Computed values

MgCr$_2$Se$_4$ (space group Fd-3m, No. 227), (311) surface plane | r2SCAN | surface energy: 0.79 J/m²
La$_{17}$LuSc$_6$O$_{36}$ (space group P1, No. 1), (101) surface plane | r2SCAN (remark: may be polar) | surface energy: 1.15 J/m²